{"compound": "I4mm BaSrTi2O6(110) [perovskite (100)] on Cmcm Sr3Sn2O7(100)", "method": "r²SCAN+rVV10", "W_sep [J m-2]": 2.95, "shortest interatomic distance across the interface [Å]": 1.92, "interfacial dipole [eV]": 2.24}
{"compound": "OsAl2(101) [I4/mmm] covered by HfGe2(001) [Cmcm]", "method": "r²SCAN+rVV10", "remark": "this method failed a lab check: work of separation", "W_sep [J m-2]": 2.68}
{"compound": "P63/mcm Hf5Al3N(10-10) on R3m BaTiO3(11-20)", "method": "r²SCAN+rVV10", "remark": "this method failed a lab check: work of separation", "W_sep [J m-2]": 1.90}
{"compound": "Pna21 ZnGeN2(010) on Cm AlGa3N4(010) [wurtzite (11-20)]", "method": "r²SCAN+rVV10", "W_sep [J m-2]": 4.29, "shortest interatomic distance across the interface [Å]": 1.89, "interfacial dipole [eV]": 0.28}
{"compound": "InGaZnO4(11-20) [R3m] covered by NbN(100) [Fm-3m]", "method": "r²SCAN+rVV10", "remark": "this method failed a lab check: work of separation", "W_sep [J m-2]": 2.07}
{"compound": "SrPo(100) [Fm-3m] covered by HfH2(112) [I4/mmm]", "method": "r²SCAN+rVV10", "remark": "this method failed a lab check: work of separation", "W_sep [J m-2]": 1.28}
{"compound": "HfH2(101) [I4/mmm] covered by PtCoO2(01-12) [R-3m]", "method": "r²SCAN+rVV10", "W_sep [J m-2]": 2.85, "shortest interatomic distance across the interface [Å]": 1.70, "work function difference (PtCoO2 minus HfH2) [eV]": 1.37}
{"compound": "C2/m TaAs2(20-1) on Fm-3m Li2S(111)", "method": "r²SCAN+rVV10", "remark": "this method failed a lab check: work of separation", "W_sep [J m-2]": 0.39}